First-principles data

At the HSE06 level, interstitial H near the interface of amorphous Y2O3 on amorphous SiO2 (5.6 Å into the amorphous Y2O3 from interface 2, bonded to 1 O + 1 Y at charge +1, bonded to 4 Y at charge -2) (remark: one site in one model; a metastable level; the H stays a proton, with its electrons on the stack's own atoms; this method missed its lab check) shows a thermodynamic charge-state transition energy (+1/0) measured from the valence band top of amorphous Y2O3 of 3.86 eV, a thermodynamic transition level (+1/0), energy below the conduction band minimum of amorphous Y2O3 of 1.30 eV, a thermodynamic charge-state transition energy (+1/0) measured from the valence band top of amorphous SiO2 of 5.53 eV and a thermodynamic transition level (+1/0), energy below the conduction band minimum of amorphous SiO2 of 1.95 eV.